When bulk PbS (rocksalt, Fm-3m) is measured, the smallest direct gap is 0.41 eV (300 K). Calculations on the (001) facet of galena (lead monosulfide) (space group Fm-3m) (film thickness 11.8 Å) with HSE06@PBE yield a computed lowest direct bandgap of 1.641 eV.

In the lab, bulk MgO (Fm-3m) shows a band gap of 8.0 eV (probably optical gap). Calculations on the (110) facet of zinc-blende magnesium monoxide (film thickness 9.6 Å) with HSE06@PBE yield a computed lowest direct bandgap of 4.808 eV.